Computed values

- interstitial O near the a-SiO2/a-InGaZnO4 interface, 6.2 Å into the amorphous InGaZnO4 from interface 2, bonded to 1 In + 1 O + 1 Zn at charge +2, bonded to 2 Ga + 1 In + 1 Zn at charge -2, Fermi level at the VBM of amorphous InGaZnO4, against O2 molecules: HSE06 (remark: one site in one model; not converged with the cell's size; an unsure charge correction; not checked against measurements) E_form(q = +2) -1.36 eV
- the aqueous cleavage of the Si-H bond of SiH(GeH3)2-H (a cluster model of SiGe) by OH⁻, 3 further explicit waters, etchant at 1 mol/L, associative path: ωB97M-V/C-PCM//B3LYP-D4 (remark: this method missed its lab check) activation free energy at 25 °C (largest rise from the reactants or any earlier minimum) 69.4 kJ/mol, log10 of the reaction rate per bond in 1/s from the Eyring equation at 25 °C with 1 M etchant 0.6
- 4H-carborundum, F–B defect pair (F(i)–B(Si)), 4H polytype, charge 0, Cs symmetry, local vibrational mode: the 3rd highest of 4, in a phonon gap: r2SCAN (remark: its lab check passed, but had no case like this; the structure may be metastable in r2SCAN) change in harmonic wavenumber when the defect's boron-11 atom is replaced by boron-10 4.1 1/cm
- Zn(hfac) adsorbed on Ru(0001), hfac: hexafluoroacetylacetonate: optB88-vdW//rev-vdW-DF2 (remark: the same calculation in rev-vdW-DF2 missed its lab check; some starts fell apart, so it may be short-lived) formation energy (reference states: Zn(s), H2O(g), CH4(g), HF(g), H2(g)) 6.93 eV
- Si–Si bond cleavage by aqueous F⁻ at the (100)-like SiH2-Si edge site of the H-terminated Si10 cage cluster, 3 further explicit waters, etchant at 1 mol/L, an alternative to the lowest path found, direct path with no adduct: PBE0-D3(BJ)/SMD//B3LYP-D4 (remark: this method missed its lab check; rough, as a constrained structure stands in for a saddle) activation free energy at 25 °C (largest rise from the reactants or any earlier minimum) 103.7 kJ/mol
- the gas-phase ion-pair formation e⁻ + SiHClI → SiClI⁺ + H⁻ + e⁻: ωB97M-V//ωB97X-D3(BJ) (remark: not checked against measurements) thermochemical reaction threshold ΔE(0 K) 10.29 eV
- the reaction RhHCl2* + H* → RhCl2* + H2* on Al/Rh-terminated RhAl(110): r²SCAN+rVV10//rev-vdW-DF2 (remark: this method puts whole depositions too far uphill) reaction energy at infinite separation of the adsorbed species 0.16 eV
- boron monoarsenide (F-43m, #216), in tension along [100], other stresses relaxed: RPBE tensile Cauchy stress σ at a strain of 1% 2.38 GPa, tensile Cauchy stress σ at a strain of 2.5% 5.93 GPa, tensile Cauchy stress σ at a strain of 5% 11.8 GPa, tensile Cauchy stress σ at a strain of 7.5% 17.4 GPa, tensile Cauchy stress σ at a strain of 10% 22.7 GPa, tensile Cauchy stress σ at a strain of 12.5% 27.6 GPa
- La-doped, O-deficient tetragonal HfO2 (P42/nmc) with La on 6.25% of cation sites and compensating vacancies on 1.56% of O sites, clamped to the polar phase's (001) plane at -2% biaxial strain, in its own lowest orientation, one quasi-random Hf30La2O63 cell: r2SCAN (remark: not checked against measurements; the tetragonal cell is distorted, and is tetragonal only on average) ⟨ε_∞⟩ 4.68
- a regular In-O bond near the interface of amorphous Al2O3 on amorphous InGaZnO4, 2.0 Å into the amorphous InGaZnO4 from interface 1, total charge 0, reaction: In-O + H2O → In-OH + H-O: r2SCAN (remark: one path at one site in one model; the bonds that change differ from those named; only H's modes are counted, with one too many at the saddle; not checked against measurements) ZPE correction to the forward barrier (H) -0.004 eV, ΔE_ZPE‡ (forward, D) -0.003 eV, ΔZPE‡_rev (H) -0.004 eV, ΔZPE‡_rev (D) -0.003 eV, ΔE_ZPE (reaction, H) 0.000 eV, change in reaction energy due to zero-point energy, deuterated 0.000 eV
- step Zn(acac)_ad → Zn_ad + acac_ad on the Ni(111) slab, acac: acetylacetonate: rev-vdW-DF2 (remark: this method missed its lab check) activation energy from the adsorbed reactant 0.42 eV
- Si(110), with one H on each top Si atom, reaction Si-H* + PH2(tBu) → Si-PH(tBu)* + H2 (PH2(tBu) = (tert-butyl)phosphine), 1.25 nm² cell: HSE06-D3(BJ)//r²SCAN+rVV10 (remark: not checked against measurements) final-state energy with products adsorbed, relative to reactants at infinite separation -0.44 eV, ΔE, separated reactants → separated products -0.36 eV, desorption energy of the gaseous by-product 0.08 eV
- *CH3C(CH2)OH → *CH3C(CH)OH + *H on the Co/Si-terminated CoSi2(110) facet: harmonic transition-state theory on rev-vdW-DF2 (remark: this method missed its lab check on barriers) log10 k_fwd (s⁻¹) at 200 °C 6.0, log10 k_fwd (s⁻¹) at 300 °C 7.5, log10 k_fwd (s⁻¹) at 400 °C 8.6, log10 k_b (s⁻¹ per site, unit coverages) at 300 °C 7.0, log10 of the reaction probability per gas-surface collision at 300 °C -0.3
- the gas-phase dissociative electron attachment e⁻ + WO2Me → WO2⁻ + CH3: r²SCAN-D4//ωB97X-D3(BJ) (remark: not checked against measurements) thermochemical reaction threshold ΔE(0 K) 1.24 eV
- H adsorbed on clean Ir(100), coverage 0.9 nm⁻², reaction 1/2 H2(g) → H(surface), 1.18 nm² cell: RPBE//r²SCAN+rVV10 (remark: r2SCAN+rVV10 missed its lab check) average ΔE of reaction over the coverage range from zero to the present coverage -0.50 eV
- tetragonal polymorph of ZrO2 (P42/nmc) with germanium replacing 25% of the host cations, stress-free, one quasi-random Zr24Ge8O64 cell: r2SCAN (remark: the same calculation in r2SCAN+rVV10 missed its lab check; the tetragonal cell is distorted, and is tetragonal only on average) one third of the trace of the static dielectric tensor at fixed strain 30.3, smallest eigenvalue of the static ε_r tensor at zero strain change 18.0, intermediate principal static dielectric constant (strain-clamped) 35.5, largest principal static dielectric constant at fixed strain 37.4
- gaseous RuCl2(CO)4, name: tetracarbonyldichlororuthenium: ωB97M-V//ωB97X-D3(BJ) Ru-centred 4d character of the orbital holding the additional electron in the fragmented anion 46 %, C-centred 2p character of the orbital holding the additional electron in the fragmented anion 16 %, C-centred 2s character of the orbital holding the additional electron in the fragmented anion 14 %, Cl-centred 3p character of the orbital holding the additional electron in the fragmented anion 10 %, O-centred 2p character of the orbital holding the additional electron in the fragmented anion 7 %, fraction of the fragmented anion's excess-electron orbital lying outside the occupied free-atom shells 6 %
- wet-chemical step in which aqueous HF2⁻ breaks the Si-Br bond on post-halogen-etch silicon (modeled as the cluster Si(SiH3)3-Br), 3 further explicit waters, etchant at 1 mol/L, associative path: DLPNO-CCSD(T)/CBS//B3LYP-D4 plus ωB97M-V/SMD solvation (remark: this method missed its lab check; no saddle was found, so a constrained structure stands in for it) relative Gibbs energy of TS1 (Si-F formation, 25 °C, separated reactants taken as zero) 33.6 kJ/mol, Gibbs energy at 25 °C of the second transition state, where the silicon–bromine bond breaks, referenced to infinitely separated reactants 27.0 kJ/mol
- one N atom replacing one O atom in amorphous Ga-Zn oxide (Ga:Zn atomic ratio 1:5), at an O site originally bonded to Ga at 1.82 Å, Zn at 1.96 Å, Zn at 2.02 Å, Zn at 2.38 Å: r2SCAN (remark: a learned potential made the glass; not checked against measurements, and a related check on crystals missed; one site in one model) charge-state transition level (-/+) referenced to the VBM 0.37 eV
- TiN(111), with a full layer of NH in the places of the next N, H2 adsorbed, 0.93 nm² cell: r²SCAN+rVV10 adsorption-induced change in cell dipole moment, positive with the positive end outward -0.01 e Å, adsorption-induced work function change 0.01 eV, zero-point energy correction to the adsorption energy 0.05 eV, entropy change upon adsorption within the harmonic approximation, T = 250 °C, p = 1 bar -71 J/(mol K)
- B-doped wurtzite Al0.67Sc0.33N with B on 12.5% of cation sites, stress-free, one quasi-random Al26Sc16B6N48 cell: HSE06 on r²SCAN+rVV10 geometries (remark: this method missed its lab check) computed bandgap (counting any defect levels) 3.43 eV
- bixbyite In2O3 (Ia-3), interstitial Fe, charge +3, 5 unpaired electrons, no free-carrier scattering, 1e20 defects/cm³: PBEsol (partly with r²SCAN force constants) + T-matrix and Boltzmann transport (remark: the same calculation in r2SCAN missed its lab check on dopants that give free carriers; the defect's scattering is probably a little low; leaves out scattering by the defect's spin or reorientation; rough, as an atom is too loosely held to be harmonic) average rate of phonon scattering by defects at 0.5 THz from bond-stiffness changes alone 3.1 ns⁻¹, average rate of phonon scattering by defects at 1 THz from bond-stiffness changes alone 340 ns⁻¹, average rate of phonon scattering by defects at 1.5 THz from bond-stiffness changes alone 150 ns⁻¹, average rate of phonon scattering by defects at 2 THz from bond-stiffness changes alone 93 ns⁻¹, average rate of phonon scattering by defects at 3 THz from bond-stiffness changes alone 160 ns⁻¹, average rate of phonon scattering by defects at 4 THz from bond-stiffness changes alone 140 ns⁻¹
- hydrogenated amorphous carbon (a-C:H) with 36% H (modelled as C96H54), one H2O molecule, at one cell's bottleneck, in a ring of 26 C atoms, centred 1.39 Å from the nearest atom of the undisturbed glass, closest contact H to H 1.83 Å, at the transition state: r²SCAN+rVV10 (remark: the glass is a bond-switching model; for the intact gas, which may also react with the glass) Bader charge q_mol of the molecule -0.04 e, r_max (longest bond in the molecule) 0.971 Å, greatest distance moved by any atom of the glass 0.77 Å, glass deformation energy E_def 0.49 eV
- Gd-doped wurtzite GaN with Gd on 41.7% of cation sites, stress-free, one quasi-random Ga28Gd20N48 cell, lowest unconstrained path found for polarization reversal in 48 formula units: PBEsol (remark: not checked against measurements) ferroelectric switching energy barrier 43.2 meV per formula unit
- SiO2(101) (α-cristobalite, single SiOH: 4.9 nm⁻²), O atom (in C4H10AlO4; bonded to 2 O) of the adsorbed product of the step O-AlMe(OiPr)* + O3 → O-Al(OiPr)(CH2-OOOH)* (earlier: AlMe2(OiPr) monomer binds at O-H and loses Me as CH4), coverage 0.61 per nm²: r²SCAN ΔSCF on r²SCAN+rVV10 geometries (remark: its lab check passed, but had no case like this; the product may have lower forms; less sure, as electrons probably drifted into a level that the hole pulls down) O 1s XPS peak position on a binding-energy scale zeroed at the adsorbate-free surface's vacuum level and calibrated with one measured line 541.12 eV, E_B(O 1s) − E_B(substrate O 1s) 3.15 eV, O 1s final-state shift vs. the substrate line -0.38 eV
- an interstitial H2 molecule in amorphous In-Zn oxide (In:Zn = 1:5), mean over sites beside voids, Fermi level at the conduction band minimum, against H2 gas: HISS (remark: a learned potential made the glass; not checked against measurements) E_f(intact H2, q = 0) 0.45 eV
- polar dissociation of an isolated As(OH)2 molecule to As(OH)⁺ and OH⁻ by electron impact: B2GP-PLYP-D3(BJ)//ωB97X-D3(BJ) (remark: not checked against measurements) thermochemical reaction threshold ΔE(0 K) 10.13 eV
- O vacancy near the interface of La-doped HfO2/SiO2 on Si(001), 0.3 Å into the amorphous SiO2 from interface 3, the second interface of SiO2 with HfO2, total charge +1, reaction: H in the O vacancy → the vacancy + H on a nearby anion: r²SCAN + transition-state theory with a kT/h prefactor (remark: one path at one site in one model; not checked against measurements) log10 of the zero-point-energy-corrected forward reaction frequency in Hz (s⁻¹) at 125 °C -16.2, log10 of the zero-point-energy-corrected forward reaction frequency in Hz (s⁻¹) at 400 °C -4.1
- amorphous InGaZnO_x (In/Ga/Zn molar ratio 3/1/1), O atom (bonded to 1 In, 1 Ga and 1 Zn at 1.80 to 2.17 Å), defect-free, quenched sample 4: HSE06 on r²SCAN geometries (remark: such values missed their lab check; a learned potential made the glass) ¹⁷O quadrupole coupling constant (C_Q) 4.95 MHz
- two-atom system of uncharged Be and O in free space, lowest electronic state found: scalar-relativistic r²SCAN highest occupied molecular orbital (HOMO) energy at r = 0.25 Å -3.43 eV, highest occupied molecular orbital (HOMO) energy at r = 0.3 Å -3.70 eV, highest occupied molecular orbital (HOMO) energy at r = 0.35 Å -3.93 eV, highest occupied molecular orbital (HOMO) energy at r = 0.4 Å -4.10 eV, highest occupied molecular orbital (HOMO) energy at r = 0.45 Å -4.21 eV, highest occupied molecular orbital (HOMO) energy at r = 0.5 Å -4.23 eV
- a-InGaZnO4 (cooling rate 270 K/ps), Ga atom (neighbours O at 1.84, 1.91 and 1.96 Å; H at 1.56 Å; nearest metal Zn at 3.02 Å; 1.56 Å from the defect) at interstitial H (charge -1; as H on metal; nearest metals Ga at 1.6 Å, Zn at 2.5 Å, Zn at 2.8 Å, Ga at 3.1 Å and Ga at 3.2 Å): LAK ΔSCF on r²SCAN geometries (remark: not checked against measurements; a learned potential made the glass; usually not the lowest form at this charge; without the cell's charged background, about 0.2 eV higher per unit of positive charge) ΔBE(Ga 2p) relative to the Ga mean in the defect-free film -0.59 eV
- the reaction SiH3F* → SiH3* + F* on Si-terminated TaSi2(10-12): r²SCAN+rVV10//rev-vdW-DF2 (remark: the same calculation in rev-vdW-DF2 missed its lab check) activation energy from the adsorbed reactant 0.55 eV, transition-state energy referenced to the vapour-phase reactant -0.56 eV